Simulation summary

formula	symmetry	functional	remark	enthalpy of formation [eV per atom]
trigonal Co₂NiRh	P3m1, No. 156	r2SCAN	doubtful: it includes the strain energy of another functional's geometry	0.03